CdZn3O4 in P4/mmm / DFT-PBE (remark: doubtful) / mean density of states in a window of roughly ±0.2 eV centred on E$_{F}$ 0.010 states/eV per atom
Fe$_{5}$Pt$_{3}$ in P4mm, at 12 GPa / DFT-r2SCAN / mean density of states in a window of roughly ±0.2 eV centred on E$_{F}$ 0.474 states/eV per atom / spin polarization near the Fermi level -40.89 % / maximum atom-resolved spin moment 3.186 μ_B